Simulation summary

GGA-PBEsol predicts that FePd2Se2 (space group Ibam) (-2.4% [010] uniaxial strain, lateral dimensions fixed) has a mean distance to the closest neighbouring atom of 2.353 Å, a shortest bond length from Fe to its first coordination sphere of 2.275 Å and a maximum distance from Fe to its first-shell neighbors of 2.780 Å.
HSE06+D3 predicts that C4H10N4O2 (space group P-1) (under 2 GPa pressure) (remark: doubtful: the cell may not be fully relaxed) has an electron effective mass m* of 1.60 m_0.
GGA-PBEsol gives Co3FeMnPd3 (space group P4mm) a D(E) averaged from about 0.2 eV below to about 0.2 eV above EF of 1.002 states/eV per atom, a spin polarization near EF of -33.89 % and a largest on-site spin moment of 3.255 Bohr magnetons.
GLLB-SC predicts that C12O12Ru4S4 (space group I-43m) (under 4.5 GPa pressure) has an electron effective mass m* of 3.24 m_0.
GGA-PBEsol gives BaO8Se2Sr (space group P-3m1) (in the unit cell of BaSrS2O8) a compression modulus of 77 GPa.
HSE gives HgMg5Se4Te2 (space group P3m1) a calculated smallest direct gap of 1.381 eV and a mh* (harmonic average over directions) of 0.454 m_0.
DFT-LDA gives aluminium hydride (AlH3) (space group R-3c) an electron effective mass m* of 0.32 m_0.
EV93 predicts that Co3Mo3Nb (space group P-6m2) has a D(E) averaged from about 0.2 eV below to about 0.2 eV above EF of 1.004 states/eV per atom.
r²SCAN gives HfSn3O8 (space group P2) (at 6 GPa) (remark: doubtful) a mh* (harmonic average over directions) of 2.366 m_0.
DFT-LDA predicts that La3Mg3PdPt2 (space group P-62m) has a calculated E_gap of 0.00 eV.
GGA-PBEsol gives AlCCoFe2 (space group P4/mmm) a lowest zone-center optical phonon frequency (negative if imaginary) of 151.8 1/cm.
GGA-PBEsol gives As5BGa2In2 (space group C2) (remark: doubtful: it relaxed to a cell whose proportions differ from the given one's by over 8%) an enthalpy of formation of -0.04 eV/atom.
r²SCAN gives TaTiNb5Pd (space group Immm) an atomic volume of 17.3 A^3/atom.
SevenNet-l3i5 (machine-learned potential) predicts that Au2MgZn (space group P4/mmm) has a second-order elastic constant C11 of 86.11 GPa, a second-order elastic constant C12 of 93.86 GPa, a second-order elastic constant C13 of 96.23 GPa, a second-order elastic constant C33 of 91.53 GPa and a second-order elastic constant C44 of 12.85 GPa.
GGA-PBEsol gives MgCoPb (space group P4/nmm) an enthalpy of formation of 0.10 eV/atom.
AM05 gives Au2CoInPd (space group P3m1) (remark: doubtful: it includes the strain energy of another functional's geometry) an enthalpy of formation of 0.09 eV/atom.
DFT-LDA gives HfZrTi2S4Se4 (space group C2/m) (at 4 GPa) a calculated E_gap of 0.00 eV.
TM gives Al5As4InP2 (space group P3m1) (under 6 GPa pressure) a strong-absorption onset (α = 10 μm⁻¹) of 3.031 eV, a reflectance (589 nm) of 29.98 %, a refractive index n (λ = 589 nm) of 3.420, an optical constant k at λ = 589 nm of 0.003, a refractive index n (λ = 193 nm) of 1.369 and an optical constant k at λ = 193 nm of 2.838.
PET-OMAD-S (machine-learned potential) predicts that GeSiTe2Y4 (space group Imma) (Imma-type order, 46% pairs of dissimilar atoms) has an enthalpy of formation of -1.21 eV/atom.
PET-OMat-S (machine-learned potential) predicts that N6Nb5Ta (space group R3) (remark: without LO-TO splitting) has a highest-frequency Γ mode without LO–TO splitting of 651 1/cm.
AM05 predicts that Na2NiO4Pd (space group P2/m) (parallel spin alignment) has a magnetization M of 0.23 μB per atom.
optB88-vdW gives FeSn4 (space group P4/mcc) (remark: doubtful: it includes the strain energy of another functional's geometry) an enthalpy of formation of 0.06 eV/atom.
GW (G₀W₀@HSE06) gives Rb2CaSe2O8 (space group R-3m) (on the lattice of Rb2PbSe2O8) a calculated E_gap of 7.56 eV.
PET-OMat-S (machine-learned potential) gives NbPt2Al3 (space group P4/mmm) a lowest zone-center optical phonon frequency (negative if imaginary) of 50.67 1/cm.